First-principles data

## GaN (gallium nitride), Al_Ga-V_Ga pair, q = -1, point group C1
RPBE at r²SCAN's lattice results
length of the shortest Al–N bond at the defect center: 1.822 angstrom